First-principles data

Li-Hf co-doped wurtzite GaN with 4.17% Li and 8.33% Hf on the cation sites, zero pressure, one Ga42Hf4Li2N48 SQS
functional: r²SCAN+rVV10
remark: not checked against measurements
static permittivity perpendicular to c (at fixed strain): 9.97
static permittivity along c (at fixed strain): 11.39

Y-doped wurtzite Al0.67Sc0.33N with Y on 16.7% of cation sites, (0001) film, in-plane biaxial strain 0%, a single quasi-random Al24Sc16Y8N48 configuration
functional: LDA
remark: not checked against measurements
static permittivity perpendicular to c (at fixed strain): 11.05
static permittivity along c (at fixed strain): 17.16

B-doped wurtzite Al0.67Sc0.33N with B on 4.17% of cation sites, zero pressure, one Al30Sc16B2N48 SQS
functional: r²SCAN
static permittivity perpendicular to c (at fixed strain): 9.80
static permittivity along c (at fixed strain): 14.81

defective WZ Ga0.75Sc0.25N ([V_cation] = 2.08% of cation sites, [V_N] = 2.08% of N sites, mutually compensating), zero pressure, one Ga35Sc12N47 SQS
functional: r²SCAN
remark: not checked against measurements
static permittivity perpendicular to c (at fixed strain): 10.52
static permittivity along c (at fixed strain): 12.71

cation-deficient wurtzite GaN with 2.08% of cation sites vacant to compensate Hf on 6.25% of cation sites, zero pressure, one Ga44Hf3N48 SQS
functional: HSE
remark: not checked against measurements
static permittivity perpendicular to c (at fixed strain): 9.66
static permittivity along c (at fixed strain): 10.99

As-doped wurtzite Al0.67Sc0.33N (2.08% anion substitution), zero pressure, one Al32Sc16N47As SQS
functional: r²SCAN+rVV10
static permittivity perpendicular to c (at fixed strain): 9.73
static permittivity along c (at fixed strain): 13.43

Ca-Nb co-doped wurtzite GaN with 16.7% Ca and 8.33% Nb on the cation sites, zero pressure, one Ga36Ca8Nb4N48 SQS
functional: GGA-PBEsol
remark: not checked against measurements
static permittivity perpendicular to c (at fixed strain): 12.07
static permittivity along c (at fixed strain): 13.71

wurtzite Al0.67Sc0.33N with Ca on 4.17% of the cation sites and O on 4.17% of the anion sites, stress-free, one quasi-random Al30Sc16Ca2N46O2 cell
functional: GGA-PBEsol
static permittivity perpendicular to c (at fixed strain): 10.14
static permittivity along c (at fixed strain): 15.61